First-principles data

Crystal, Space group, Method, Remark, Result, observed
OsPS, P21/c, r2SCAN, -, shear modulus 145.5 GPa; Young's modulus 353 GPa, -
BiS6Y3, #6, r2SCAN+D4, -, calculated band gap 2.16 eV, -
ClLuO4W, #2, r2SCAN, -, energy of formation -2.79 eV per atom, -
AgCuTe2Tl2, #129, r2SCAN, -, energy of formation -0.21 eV per atom, -
LiO6TaW, #113, PBE, -, volume 11.7 Å³ per atom, -
cadmoselite (cadmium selenide), -, evGW0, -, calculated band gap 1.93 eV, band gap 1.7 eV (hexagonal)
As2Nd2Pd, #194, r2SCAN, 4f levels left out, calculated band gap 0.00 eV, -
LaTiSi, I4/mmm, PBE, -, calculated band gap 0.00 eV, -